Computed values

O3-NaCrO2 in R-3m (at 300 K) was studied in r2SCAN+U, where its frequency at 50% cumulative lattice thermal conductivity equals 155 cm-1 and its frequency at 90% cumulative lattice thermal conductivity equals 305 cm-1.
Within HSE06+SOC, hole carriers in zinc nitride in Ia-3 is found to have a (S²σ/τ)_max at T = 300 K of 20 ×10¹⁰ W/(m K² s), a (S²σ/τ)_max at T = 600 K of 50 ×10¹⁰ W/(m K² s) and a (S²σ/τ)_max at T = 900 K of 76 ×10¹⁰ W/(m K² s).
Ca2Ti2O5Se2 in C2/m was studied in r²SCAN, where its band center of the strongest IR absorption equals 930 cm-1, its intensity of the strongest infrared line equals 3910 km/mol, its total integrated IR intensity equals 17813 km/mol and its highest polar LO phonon frequency equals 1042 cm-1.
Cu2MgCr4S8 in R-3m was studied in r²SCAN, where its average on-site force constant of Cu equals 75 N/m, its average on-site force constant of Mg equals 93 N/m, its average on-site force constant of Cr equals 186 N/m and its average on-site force constant of S equals 149 N/m.
Within r2SCAN+U+SOC, negative charge carriers (e⁻) in Ca2Ni3O8 in C2/m (remark: The undoped crystal's own electrons and holes change the coefficient by 10 μV/K or more up to 10¹⁹ per cm³ at 900 K, and the second set's often at heavier doping and lower temperature too. Those values hang on the gap, and on giving electrons and holes the same relaxation time. HSE06 gives these bands a gap of 2.47 eV) is found to have a Seebeck coefficient at 300 K and a carrier concentration of 1e+18 cm⁻³ of -698 μV K⁻¹, a Seebeck coefficient at 300 K and a carrier concentration of 1e+19 cm⁻³ of -500 μV K⁻¹, a Seebeck coefficient at 300 K and a carrier concentration of 1e+20 cm⁻³ of -303 μV K⁻¹ and a Seebeck coefficient at 300 K and a carrier concentration of 1e+21 cm⁻³ of -118 μV K⁻¹.
Mg3FeSi2O8 in Pmc21 (at 600 K) was studied in r2SCAN+U, where its third-order force as a percentage of the second-order force for classical thermal displacements equals 20, its four-phonon share of heat-carrying phonon scattering in per cent equals 10 and its tunnelling contribution as a percentage of thermal conductivity equals 20.
Within r²SCAN, Cd2UO5 in C2/c is found to have a most intense Raman peak of 716 cm-1, an area percentage of the strongest Raman peak of 40, an absolute Raman efficiency of the dominant peak of 580 ×10⁻⁹ per cm per sr, a total Raman scattering efficiency of 1500 ×10⁻⁹ per cm per sr and an orientationally averaged clamped-ion permittivity of 4.48.
Within r2SCAN+U and HSE06, MnGa4O8 in C2/m is found to have a static k value of 11.5.
KYTe2 in R-3m was studied in r2SCAN+rVV10, where its mean atomic volume equals 35.0 A^3/atom.
Within HSE06+SOC, holes in SrZnAsF in P4/nmm is found to have a (S²σ/τ)_max at T = 300 K of 16 ×10¹⁰ W/(m K² s), a (S²σ/τ)_max at T = 600 K of 44 ×10¹⁰ W/(m K² s) and a (S²σ/τ)_max at T = 900 K of 70 ×10¹⁰ W/(m K² s).
Na2UO4 in Pbam was studied in r²SCAN, where its highest polar LO phonon frequency equals 795 cm-1.
Within r2SCAN+SOC, hole carriers in AuSnAs in C2 (remark: The undoped crystal's own electrons and holes change the coefficient by 10 μV/K or more up to 10¹⁹ per cm³ at 300 K, up to 10²⁰ at 600 K and up to 10²⁰ at 900 K, and the second set's often at heavier doping and lower temperature too. Those values, of which some even have their sign reversed, hang on the gap, and on giving electrons and holes the same relaxation time. r2SCAN usually makes a gap too narrow. HSE06 gives these bands a gap of 0.14 eV) is found to have a Seebeck coefficient at 900 K and a carrier concentration of 1e+18 cm⁻³ of -31 μV K⁻¹, a Seebeck coefficient at 900 K and a carrier concentration of 1e+19 cm⁻³ of -15 μV K⁻¹, a Seebeck coefficient at 900 K and a carrier concentration of 1e+20 cm⁻³ of 107 μV K⁻¹ and a Seebeck coefficient at 900 K and a carrier concentration of 1e+21 cm⁻³ of 100 μV K⁻¹.